When AlAsBN (Pmc2_1, #26) (on the lattice of BAlNP) is calculated with RPBE, the computed Eg (direct) is 0.632 eV. We ran rSCAN on face-centered cubic copper and found that its density of states within about 0.2 eV of the Fermi energy is 0.282 states/eV per atom and its mean Fermi velocity ⟨vF⟩ is 11.57 10⁵ m/s.